Computed values

Se substituted for the threefold-coordinated N of a dangling bond backed by three Ga, near the interface of SiO2 with the polar faces of GaN, depth 1.1 Å in the GaN, N-polar (000-1) face against SiO2, interface 2 / HISS (remark: one site in one model; not checked against measurements) / passivation reaction energy (negative if exothermic) exchanging atoms with trigonal Se and N2 molecules (Fermi level at mid-gap of GaN): -0.72 eV